Calculated properties

| Compound | System | Theory | Remark | Result |
|---|---|---|---|---|
| gaseous NSi2H6 | name: disilylaminyl radical | G0W0@ωB97X-D3(BJ)//ωB97X-D3(BJ) | not checked against measurements | electron binding energy of occupied level 7, numbered downward from the highest with degenerate levels taken together 13.5 eV; electron binding energy of occupied level 8, numbered downward from the highest with degenerate levels taken together 13.5 eV; electron binding energy of occupied level 9, numbered downward from the highest with degenerate levels taken together 13.7 eV; electron binding energy of occupied level 10, numbered downward from the highest with degenerate levels taken together 13.9 eV; electron binding energy of occupied level 11, numbered downward from the highest with degenerate levels taken together 14.2 eV; electron binding energy of occupied level 12, numbered downward from the highest with degenerate levels taken together 17.1 eV |
| gaseous Y(NH2)2 | name: diamidoyttrium | G0W0@ωB97X-D3(BJ)//ωB97X-D3(BJ) | not checked against measurements | electron binding energy of occupied level 7, numbered downward from the highest with degenerate levels taken together 25.0 eV; electron binding energy of occupied level 8, numbered downward from the highest with degenerate levels taken together 32.3 eV |
| gaseous Si(nPr)(OMe)3 | name: trimethoxy(propyl)silane | G0W0@ωB97X-D3(BJ)//ωB97X-D3(BJ) | - | electron binding energy of occupied level 7, numbered downward from the highest with degenerate levels taken together 12.2 eV; electron binding energy of occupied level 8, numbered downward from the highest with degenerate levels taken together 12.5 eV; electron binding energy of occupied level 9, numbered downward from the highest with degenerate levels taken together 13.6 eV; electron binding energy of occupied level 10, numbered downward from the highest with degenerate levels taken together 13.7 eV; electron binding energy of occupied level 11, numbered downward from the highest with degenerate levels taken together 14.6 eV; electron binding energy of occupied level 12, numbered downward from the highest with degenerate levels taken together 15.1 eV |
| gaseous LaCp3 | name: tris(cyclopentadienyl)lanthanum | G0W0@ωB97X-D3(BJ)//ωB97X-D3(BJ) | not checked against measurements | electron binding energy of occupied level 7, numbered downward from the highest with degenerate levels taken together 13.4 eV; electron binding energy of occupied level 8, numbered downward from the highest with degenerate levels taken together 17.1 eV; electron binding energy of occupied level 9, numbered downward from the highest with degenerate levels taken together 17.7 eV; electron binding energy of occupied level 10, numbered downward from the highest with degenerate levels taken together 22.0 eV; electron binding energy of occupied level 11, numbered downward from the highest with degenerate levels taken together 24.1 eV; electron binding energy of occupied level 12, numbered downward from the highest with degenerate levels taken together 25.0 eV |
| gaseous Si(OMe)3(OAc) | name: (acetato)trimethoxysilane | G0W0@ωB97X-D3(BJ)//ωB97X-D3(BJ) | - | electron binding energy of occupied level 7, numbered downward from the highest with degenerate levels taken together 13.4 eV; electron binding energy of occupied level 8, numbered downward from the highest with degenerate levels taken together 14.0 eV; electron binding energy of occupied level 9, numbered downward from the highest with degenerate levels taken together 14.7 eV; electron binding energy of occupied level 10, numbered downward from the highest with degenerate levels taken together 15.2 eV; electron binding energy of occupied level 11, numbered downward from the highest with degenerate levels taken together 15.6 eV; electron binding energy of occupied level 12, numbered downward from the highest with degenerate levels taken together 15.8 eV |
| gaseous RuOBr2 | name: dibromooxoruthenium | G0W0@ωB97X-D3(BJ)//ωB97X-D3(BJ) | not checked against measurements; a ground state's spin is unsure | electron binding energy of occupied level 7, numbered downward from the highest with degenerate levels taken together 12.3 eV; electron binding energy of occupied level 8, numbered downward from the highest with degenerate levels taken together 13.1 eV; electron binding energy of occupied level 9, numbered downward from the highest with degenerate levels taken together 15.8 eV; electron binding energy of occupied level 10, numbered downward from the highest with degenerate levels taken together 16.3 eV; electron binding energy of occupied level 11, numbered downward from the highest with degenerate levels taken together 24.2 eV; electron binding energy of occupied level 12, numbered downward from the highest with degenerate levels taken together 30.4 eV |
| gaseous BiMe2 | name: dimethylbismuth | G0W0@ωB97X-D3(BJ)//ωB97X-D3(BJ) | not checked against measurements | electron binding energy of occupied level 7, numbered downward from the highest with degenerate levels taken together 16.9 eV; electron binding energy of occupied level 8, numbered downward from the highest with degenerate levels taken together 17.8 eV; electron binding energy of occupied level 9, numbered downward from the highest with degenerate levels taken together 21.8 eV; electron binding energy of occupied level 10, numbered downward from the highest with degenerate levels taken together 22.4 eV |
| gaseous GeH3(OSiMe3) | name: (trimethylsiloxy)germane | G0W0@ωB97X-D3(BJ)//ωB97X-D3(BJ) | - | electron binding energy of occupied level 7, numbered downward from the highest with degenerate levels taken together 14.0 eV; electron binding energy of occupied level 8, numbered downward from the highest with degenerate levels taken together 14.5 eV; electron binding energy of occupied level 9, numbered downward from the highest with degenerate levels taken together 14.7 eV; electron binding energy of occupied level 10, numbered downward from the highest with degenerate levels taken together 16.0 eV; electron binding energy of occupied level 11, numbered downward from the highest with degenerate levels taken together 19.0 eV |